Computed values

According to r2SCAN+rVV10, Zn3CrO6 [P-421m, #113] has a net magnetization of 0.00 μ_B/atom. At the DFT (r2SCAN) level, LaAl2 [P6/mmm, #191] shows a degree of current spin polarization (negative when minority-spin dominated) of 0.00 %, a ħω_p (minimum over directions) of 2.98 eV, a maximum directional plasma frequency ωp,max of 4.10 eV, a resistivity–MFP product of 18.6 10⁻¹⁶ Ω m², a ρλ along the best axis of 16.2 10⁻¹⁶ Ω m² and a ρ0λ along the worst transport axis of 26.1 10⁻¹⁶ Ω m². At the r2SCAN+rVV10 level, Sc5Zr3N8 [R-3m, #166] shows an enthalpy of formation of -2.21 eV/atom. According to DFT (PBEsol), Ca3Ga3Ge2SbO14 [P321] has an enthalpy of formation of -2.21 eV/atom.